Simulation summary

[r²SCAN+rVV10//rev-vdW-DF2] the reaction Ru(CH2CHCHCH2)(CO)3* + O* → Ru(CH2CHCHCH)(CO)3* + OH* on Ru(0001) precovered with 10.1 O per nm², 1.59 nm² cell (remark: the same calculation in rev-vdW-DF2 missed its lab check on clean surfaces' barriers; a ligand is bound by another atom than usual): activation barrier from the separately adsorbed reactants = 2.05 eV
[r²SCAN] trigonal LiNbO3, F(i) center (remark: the guest may have taken a host atom's site; this charge state isn't settled): Bader charge of the F atom (defect charge +3) = -0.79 e, Bader charge of the F atom (defect charge +2) = -0.81 e, Bader charge of the F atom (defect charge +1) = -0.80 e
[r²SCAN+rVV10] hydroxylated wz-ZnO(0001) (5.6 μ-OH nm⁻²), O atom (in CHO; bonded to C, and to Zn of the surface) of reacted HCOOH (split into OH (on Zn) and CHO (on O and Zn)), areal coverage of 0.92 per square nanometer (remark: the slab has an unscreened polarization field; other products may be lower): bond length O-C = 1.24 Å, bond length O-Zn (to the surface) = 2.14 Å, height above the adsorbate-free surface's top heavy atom = 0.8 Å
[r²SCAN ΔSCF on r²SCAN+rVV10 geometries] surface-hydroxylated anatase TiO2(001) (4.7 OH_t/nm²), O atom (in C2H7O3Ti; bonded to H and Ti; accepting an H bond from O, donating an H bond to O) of the adsorbed product of the step O-Ti(OMe)3* + H2O → O-Ti(OH)(OMe)2* + MeOH (earlier: Ti(OMe)4 monomer binds at O-H and loses OMe as MeOH), areal coverage of 0.78 per square nanometer (remark: not checked against measurements; the real surface's full reconstruction is left out; the product may have lower forms): core-level O 1s binding-energy shift (relative to O bonded to 2 H in gaseous H2O) = -3.18 eV, initial-state part of the O 1s shift (relative to O bonded to 2 H in gaseous H2O) = 0.43 eV, final-state (screening) part of the O 1s shift (relative to O bonded to 2 H in gaseous H2O) = -3.61 eV
[HSE06] an N vacancy with added 2 H near the interface of Al2O3 on GaN(0001), 4.1 Å into the GaN from interface 1, the Ga face, (0001), of GaN against Al2O3 (remark: one site in one model; this method missed its lab check): transition level above valence band of GaN (+3/+1) = 0.91 eV, transition level above valence band of GaN (+1/-1) = 3.16 eV
[PBEsol on rescaled r²SCAN geometries] hexagonal MoP in P-6m2, free-standing [2-1-10] NW (diameter 1.21 nm), 26 atoms per unit cell, composition Mo13P13, competing magnetic state with local moments up to 0.27 μ_B summing to 0.63 μ_B (remark: functionals differ widely on its moments): relative energy per 26-atom cell (above its spin state with moments of up to 0.12 μB that sum to 0.36 μB) = 0.004 eV
[DD-PBE0 on HSE06 geometries] Ge, Cr(i) center, at the measured lattice, charge +1, spin 5/2, about Td symmetry, nucleus: Cr with 10 Ge at 2.57 to 2.86 Å, part of the defect and with the most spin (remark: not checked against measurements): quadrupole coupling eQVzz/h of ⁵³Cr = 0.00 MHz
[DD-PBE0 on HSE06 geometries] HfZrO4 in Pc, W(Hf)–V(O) pair, polar orthorhombic phase, Hf and Zr in alternate (001) planes, charge -1, spin 1/2, on the O site with 1 Hf and 2 Zr at a mean 2.11 Å, about C1 symmetry, nucleus: Zr with 6 O at 2.02 to 2.27 Å, 3.1 Å from the atom with the most spin (remark: hardly checked against measurements for such a metal; this charge is never the stable one; the ground state is unsure; the isotropic part lacks core polarization): axial ⁹¹Zr hyperfine coupling b (A∥ = a + 2b) = -1.88 MHz